Formula	Space group	System	Theory	Remark	Result
RuCoSi2Sb2	#160	neutral antisite ruthenium on the antimony sublattice (next to 1 Co, 3 Ru and 6 Si), supercell of 24 atoms	r²SCAN	-	electronic DOS in a window of about ±0.4 eV centered on the Fermi energy 0.430 states/eV per atom
ScSnGeSbSeS4	#156	-	rVV10	-	E_f -0.8 eV per atom
W2MoSi6	#21	-	GGA-PBEsol	-	lattice parameter a 4.580 Å; cell length b 7.941 Å; c 6.597 Å; mass per unit volume 8.751 g/cm³; avg. NN distance rNN 2.558 Å; shortest interatomic distance 2.551 Å
pyrochroite H2MnO2	P-3m1	sheet, 3 layers	HSE	not the ground state	highest spin moment of any atom 4.610 Bohr magnetons